Calculated properties

- SrAg$_{2}$SiSe$_{4}$ in I222, No. 23: an independent-particle absorption spectrum (r2SCAN+rVV10, shifted to HSE06's gap) computed energy of the absorption threshold above the fundamental gap 1.38 eV, 589 nm birefringence 0.307, refractive index at a wavelength of 589 nm 2.84
- LiYMo2O8 in P-1: an independent-particle absorption spectrum (r2SCAN, shifted to HSE06's gap) computed energy of the absorption threshold above the fundamental gap 0.06 eV, 589 nm birefringence 0.023, refractive index at a wavelength of 589 nm 2.07
- yttrium zirconium oxide YZr$_{4}$O$_{9}$ in P1, No. 1: an independent-particle absorption spectrum (r2SCAN, shifted to HSE06's gap) computed energy of the absorption threshold above the fundamental gap 0.13 eV, 589 nm birefringence 0.274, refractive index at a wavelength of 589 nm 2.02
- Te2Se in P63mc: an independent-particle absorption spectrum (r2SCAN, shifted to HSE06's gap) computed energy of the absorption threshold above the fundamental gap 0.14 eV, 589 nm birefringence 0.610, refractive index at a wavelength of 589 nm 5.28
- gallium tin telluride Ga$_{2}$SnTe in I$\bar{4}$2d, No. 122, gap: HSE06, wavelength: 193, thickness: 500: an independent-particle absorption spectrum (r2SCAN+rVV10, shifted to HSE06's gap) computed energy of the absorption threshold above the fundamental gap 0.11 eV, refractive index at a wavelength of 193 nm 0.97, 193 nm birefringence 0.237
- MgHg2Cd2Te5 in I-4m2: an independent-particle absorption spectrum (r2SCAN+rVV10, shifted to G0W0's gap) computed energy of the absorption threshold above the fundamental gap 0.04 eV, 589 nm birefringence 0.177, refractive index at a wavelength of 589 nm 3.19
- MgAl$_{2}$GeN$_{4}$ in Pmn2$_{1}$, No. 31, gap: HSE06, wavelength: 589, thickness: 500: an independent-particle absorption spectrum (r2SCAN, shifted to HSE06's gap) computed energy of the absorption threshold above the fundamental gap 0.07 eV, refractive index at a wavelength of 589 nm 2.08, 589 nm birefringence 0.033
- Mg2ZnS3 in Cmc21: an independent-particle absorption spectrum (r2SCAN+rVV10, shifted to G0W0's gap) computed energy of the absorption threshold above the fundamental gap 0.04 eV
- GePN$_{3}$ in P2$_{1}$, No. 4: an independent-particle absorption spectrum (r2SCAN, shifted to HSE06's gap) computed energy of the absorption threshold above the fundamental gap 0.06 eV, 589 nm birefringence 0.109, refractive index at a wavelength of 589 nm 2.05
- Ca2AlNbO6 in P21/c: an independent-particle absorption spectrum (r2SCAN, shifted to HSE06's gap) computed energy of the absorption threshold above the fundamental gap 0.18 eV, 589 nm birefringence 0.012, refractive index at a wavelength of 589 nm 2.08
- magnesium manganese telluride MgMnTe$_{2}$ in P$\bar{4}$m2, No. 115, gap: HSE06, wavelength: 589, thickness: 200: an independent-particle absorption spectrum (r2SCAN, shifted to HSE06's gap) computed energy of the absorption threshold above the fundamental gap 0.04 eV, refractive index at a wavelength of 589 nm 2.52, 589 nm birefringence 0.041
- Ca3(BO3)2 in R-3c, gap: HSE06, wavelength: 589, thickness: 500: an independent-particle absorption spectrum (r2SCAN, shifted to HSE06's gap) computed energy of the absorption threshold above the fundamental gap 0.75 eV, refractive index at a wavelength of 589 nm 1.73, 589 nm birefringence 0.094